{"compound": "SrSiAs₂O₈", "system": "(100)-oriented slab, film thickness ~12 Å, plane indexed on the ordered lattice, Se replacing the outermost O atoms", "method": "optB88-vdW", "work function [eV]": 6.56}
{"compound": "CsK₂At₃(10-10) surface", "space_group": "No. 164", "system": "13.5 Å thick layer", "method": "HSE", "calculated smallest direct gap [eV]": 2.980}